{"compound": "dimerized Si(100) (2×1) carrying 0.8 Cl atoms/nm² on former H sites of an adlayer of one H per dimer atom", "system": "recoil ejection of Cl from the surface, outermost Cl coordinated to 1 Si of the surface, kicked straight out along the normal, lateral cell area 1.18 nm², 0 K", "method": "r2SCAN molecular dynamics", "remark": "not checked against measurements", "outward kinetic energy left to the Cl once it has escaped (estimated after a recoil of 5.013 eV) [eV]": 0.13, "outward kinetic energy left to the Cl once it has escaped (estimated after a recoil of 6.093 eV) [eV]": 1.44}
{"compound": "initially bare TiN(100), then modified (added Cl: 11.2 per nm²)", "system": "recoil ejection of Cl from the surface, kick along the outward normal to the Cl atom, which has 1 Cl-Ti bond to the surface and is outermost, 0.71 nm² cell at 0 K", "method": "r2SCAN molecular dynamics", "remark": "not checked against measurements; the fragment may still share charge with the slab where its flight was stopped", "outward kinetic energy left to the Cl once it has escaped (estimated after a recoil of 3.312 eV) [eV]": 0.01}